Calculated properties

According to r2SCAN+rVV10, Y3SnTe2 (space group No. 15) has a R at λ = 450 nm of 35 %, a R at λ = 550 nm of 37 %, a R at λ = 633 nm of 36 % and a R at λ = 650 nm of 35 %.
According to DFT-r2SCAN, Cu5AgAu4 (space group Pmmm) has a R at λ = 450 nm of 52 %, a R at λ = 550 nm of 64 %, a R at λ = 633 nm of 73 % and a R at λ = 650 nm of 76 %.
At the DFT-r2SCAN level, CaNi2As2 (space group No. 129) shows a R at λ = 450 nm of 29 %, a R at λ = 550 nm of 44 %, a R at λ = 633 nm of 56 % and a R at λ = 650 nm of 58 %.
According to DFT-r2SCAN, Tc3Pt (space group No. 194) has a R at λ = 450 nm of 69 %, a R at λ = 550 nm of 63 %, a R at λ = 633 nm of 63 % and a R at λ = 650 nm of 62 %.
At the DFT-r2SCAN level, Ta8W2Mo (space group C2/m) shows a R at λ = 450 nm of 49 %, a R at λ = 550 nm of 51 %, a R at λ = 633 nm of 52 % and a R at λ = 650 nm of 52 %.
At the DFT-r2SCAN level, Ta2MnFe3 (space group No. 166) shows a R at λ = 450 nm of 57 %, a R at λ = 550 nm of 62 %, a R at λ = 633 nm of 61 % and a R at λ = 650 nm of 62 %.
According to DFT-r2SCAN, La2Au3Al4Si (space group P-4m2) has a R at λ = 450 nm of 54 %, a R at λ = 550 nm of 53 %, a R at λ = 633 nm of 51 % and a R at λ = 650 nm of 51 %.
At the DFT-r2SCAN level, Zr6Ir5Cu (space group No. 71) shows a R at λ = 450 nm of 37 %, a R at λ = 550 nm of 48 %, a R at λ = 633 nm of 58 % and a R at λ = 650 nm of 59 %.